DFT results

Ga4Al4N7P (Cm, no. 8), neutral nitrogen vacancy defect (site 7 of 7), 32-atom simulation cell, with respect to the elemental phases by HSE06 (remark: doubtful: it includes the strain energy of another functional's geometry) -> formation energy 5.39 eV
SrAl3Si (I4mm, no. 107), neutral aluminum vacancy defect (4-fold site), 45-atom simulation cell, with respect to the elemental phases by r²SCAN+SOC (remark: doubtful: it includes the strain energy of another functional's geometry) -> formation energy 0.47 eV
Mg2CuAs2O8 (P-1, no. 2), neutral helium at an interstitial site, 26-atom simulation cell, with respect to the elemental phases by SOGGA (remark: doubtful: it includes the strain energy of another functional's geometry) -> formation energy 0.72 eV
ordered PtGe0.5Si0.5 (Pmc21, no. 26), neutral platinum vacancy defect (site 2 of 4), 32-atom simulation cell, with respect to the elemental phases by PET-MAD-S 1.6 (machine-learned potential) -> formation energy 1.61 eV
AgCuHgGeSe4 (I-4, no. 82), neutral silver on the germanium site, 32-atom simulation cell, with respect to the elemental phases by r²SCAN -> formation energy 1.70 eV
Ti4TaN4 (I4/m), neutral Ta vacancy, 36-atom cell, from the pure elements by PBEsol -> formation energy 2.21 eV
Al7P3As4 (R3m), neutral As-on-Al antisite (site 1 of 7), 42-atom cell, from the pure elements by rMS-RPBEl (remark: doubtful: it includes the strain energy of another functional's geometry) -> formation energy 2.70 eV
Sc4BiSb2 (I-42d, no. 122), neutral antimony vacancy defect, 28-atom simulation cell, with respect to the elemental phases by PBEsol -> formation energy 3.71 eV